r2SCAN meta-GGA predicts that the (10-10) surface of hexagonal Cu2GePd6 (space group P-62m, no. 189) (18.8 Å film) has a surface energy of 1.49 J/m².
r²SCAN+SOC predicts that the (110) surface of cubic Au2GaZr (space group Fm-3m, no. 225) (9.3 Å film) has a surface energy of 1.13 J/m².
r2SCAN meta-GGA predicts that the (100) surface of tetragonal AlTa (space group I4_1/amd, no. 141) (9.8 Å film) has a surface energy of 2.32 J/m².
HSE06 hybrid DFT predicts that the (010) surface of orthorhombic SiY3 (space group Pnma, no. 62) (9.0 Å film) (remark: doubtful: it includes the strain energy of another functional's geometry) has a surface energy of 1.14 J/m².
HSE06 hybrid DFT predicts that the (11-20) surface of rhombohedral Cd3Mg2Se3Te2 (space group R3m, no. 160) (4.4 Å film) has a surface energy of 0.25 J/m².
MACE-MPA-0 (machine-learned potential) predicts that the (0001) surface of rhombohedral Al2Pd3Zn2 (space group R-3m, no. 166) (13.6 Å film) has a surface energy of 1.00 J/m².
r²SCAN+SOC gives the (110) surface of monoclinic PdPtZn4 (space group C2/m, no. 12) (13.4 Å film) (remark: doubtful: it includes the strain energy of another functional's geometry) a surface energy of 1.35 J/m².
mBEEF predicts that the (001) surface of orthorhombic B2C2Mg (space group Pnnm, no. 58) (8.3 Å film) (remark: doubtful: it includes the strain energy of another functional's geometry) has a surface energy of 2.55 J/m².
TM gives the (11-20) surface of trigonal AlGeP (space group P3m1, no. 156) (5.9 Å film) (remark: doubtful: it includes the strain energy of another functional's geometry) a surface energy of 1.08 J/m².
rev-vdW-DF2 gives the (0001) surface of trigonal Ag2Pt7 (space group P-31m, no. 162) (20.7 Å film) (remark: doubtful: it includes the strain energy of another functional's geometry) a surface energy of 1.70 J/m².
r2SCAN meta-GGA gives the (110) surface of RhPtNi2 (space group P4mm) (7.5 Å film) (remark: doubtful: it includes the strain energy of another functional's geometry) a surface energy of 2.26 J/m².
r²SCAN+rVV10 predicts that the (010) surface of Cr2B (space group Fddd) (3.6 Å film) (remark: doubtful: it includes the strain energy of another functional's geometry) has a surface energy of 3.89 J/m².
r²SCAN+D3(BJ) predicts that the (010) surface of Nb2TiC3 (space group C2/m) (9.3 Å film) has a surface energy of 3.93 J/m².
r²SCAN+rVV10 predicts that the (100) surface of Pt3Si (space group Pnma) (8.3 Å film) (remark: doubtful: it includes the strain energy of another functional's geometry) has a surface energy of 2.13 J/m².
MS-PBEl predicts that the (110) surface of cubic GaYb (space group Pm-3m, no. 221) (7.5 Å film) (remark: doubtful: it includes the strain energy of another functional's geometry) has a surface energy of 0.84 J/m².
PET-OMat-S (machine-learned potential) gives the (010) surface of monoclinic Hf2N4NbV (space group Cm, no. 8) (4.7 Å film) a surface energy of 2.37 J/m².
BEEF-vdW predicts that the (110) surface of cubic Co2GaNb (space group Fm-3m, no. 225) (4.2 Å film) (remark: doubtful: it includes the strain energy of another functional's geometry) has a surface energy of 2.00 J/m².
r2SCAN meta-GGA gives the (001) surface of monoclinic Pd2Pt8Rh (space group C2/m, no. 12) (17.8 Å film) a surface energy of 1.99 J/m².
N12 predicts that the (010) surface of orthorhombic Rh5Sn (space group Cmmm, no. 65) (5.8 Å film) (remark: doubtful: it includes the strain energy of another functional's geometry) has a surface energy of 2.57 J/m².
HISS gives the (001) surface of tetragonal Ga2Ge4Ir4Sr (space group I-42m, no. 121) (13.4 Å film) (remark: doubtful: it includes the strain energy of another functional's geometry) a surface energy of 2.04 J/m².
r2SCAN meta-GGA gives the (11-20) surface of trigonal AgAuIn2Ni (space group P3m1, no. 156) (4.4 Å film) a surface energy of 0.88 J/m².
r2SCAN meta-GGA predicts that the (101) surface of LaTa2Fe3 (space group P4/mmm) (11.6 Å film) has a surface energy of 2.42 J/m².
PET-OMat-S (machine-learned potential) predicts that the (110) surface of Cr3Si4 (space group I4/mmm) (4.3 Å film) has a surface energy of 1.72 J/m².
HSE06 hybrid DFT gives the (010) surface of Rb2CuTaSe4 (space group Fddd) (6.9 Å film) a surface energy of 0.18 J/m².
MS0 predicts that the (100) surface of orthorhombic BiIn2Sr (space group Pmmn, no. 59) (9.7 Å film) (remark: doubtful: it includes the strain energy of another functional's geometry) has a surface energy of 0.45 J/m².
DFT-LDA gives the (101) surface of tetragonal As4CaCu8 (space group I4/m, no. 87) (7.1 Å film) (remark: doubtful: it includes the strain energy of another functional's geometry) a surface energy of 1.17 J/m².
DFT (PBEsol) predicts that the (11-20) surface of CaCu2S2 (space group P-3m1) (7.7 Å film) has a surface energy of 0.68 J/m².
rev-vdW-DF2 predicts that the (100) surface of tetragonal Ba4BrSbTe2 (space group I4/mmm, no. 139) (3.4 Å film) (remark: doubtful: it includes the strain energy of another functional's geometry) has a surface energy of 0.42 J/m².
HSE06 hybrid DFT gives the (100) surface of orthorhombic Cs2I3Rb (space group Immm, no. 71) (10.6 Å film) a surface energy of 0.14 J/m².
r2SCAN meta-GGA predicts that the (100) surface of tetragonal GaIn4P5 (space group I-4m2, no. 119) (6.1 Å film) has a surface energy of 0.79 J/m².
HSE06 hybrid DFT gives the (11-20) surface of rhombohedral Cd4HgS4Se (space group R3m, no. 160) (8.3 Å film) a surface energy of 0.32 J/m².
r²SCAN+SOC gives the (010) surface of Cd4SSe3 (space group C2/m) (3.9 Å film) (remark: doubtful: it includes the strain energy of another functional's geometry) a surface energy of 0.43 J/m².